Calculated properties

Sb incorporated on the Sn sublattice (12-fold site) in intermetallic ZrTi₆Sn₄ (#12) (1 in 12) was studied in r2SCAN, where its lattice parameter along the a axis equals 9.871 Å, its lattice constant b equals 5.702 Å, its lattice constant c equals 8.200 Å, its ⟨dNN⟩ (dopant site, 12-fold coordination) equals 3.093 Å and its change in cell volume per atom equals -0.100 %.
As incorporated on the Ge sublattice (4-fold site) in yttrium platinum germanide (YPt₂Ge₂) (#67) (1 in 12) was studied in PBEsol, where its lattice parameter along the a axis equals 5.896 Å, its lattice constant b equals 5.945 Å, its lattice constant c equals 10.36 Å, its ⟨dNN⟩ (dopant site, 4-fold coordination) equals 2.518 Å and its change in cell volume per atom equals 0.351 %.
Within r2SCAN, Ti substituting for Al in Al4P3As (I-42m) (1 in 16) is found to have a lattice parameter along the a axis of 5.536 Å, a lattice constant c of 11.07 Å, a ⟨dNN⟩ (dopant site, 4-fold coordination) of 2.451 Å and a change in cell volume per atom of 0.735 %.
Within r2SCAN, Ti incorporated on the Sc sublattice in thortveitite-type Sc₂Ge₂O₇ (1 in 6) (remark: doubtful: the cell's symmetry or starting geometry may have kept it from a lower structure) is found to have a lattice parameter along the a axis of 6.696 Å, a lattice constant b of 8.477 Å, a lattice constant c of 4.929 Å, a ⟨dNN⟩ (dopant site, 6-fold coordination) of 2.037 Å and a change in cell volume per atom of -0.908 %.